germanium dangling bond with three germanium neighbors after hydrogen addition, close to the interface of Al2O3 with Ge(001), at a depth of 0.3 Å in Ge, measured from interface 1 between its upper (001) face and Al2O3 by HSE06 (remark: one site in one model; includes a wider rearrangement of the stack; a lower structure may be missing; not checked against measurements) → E_b (positive if bound) vs. H_i at a depth of 6.8 Å in Ge, at E_F = E_v(Ge) 0.22 eV, hydrogen binding energy relative to its interstitial position 6.8 Å into the germanium (Fermi energy at the centre of the Ge band gap, positive if favourable) 0.88 eV, H binding energy referenced to an interstitial site 6.8 Å inside the Ge (Fermi energy at the CBM of Ge, positive if favorable) 0.92 eV